Computed values

Compound, Space group, Theory, Remark, Barrier to splitting gaseous H2O in r2SCAN [eV], Barrier to splitting adsorbed H2O in r2SCAN [eV], Transition-state energy for splitting H2O in r2SCAN [eV], Energy of H2O's fragments side by side in r2SCAN [eV]
B6Ni20Sn2V(111), Fm-3m, r2SCAN, "on (111), next to Ni", 0.42, 1.07, 0.42, -0.70
CHgTaV(0001), P-3m1, r2SCAN, "on (0001), next to Hg", 1.60, 1.81, 1.60, 0.96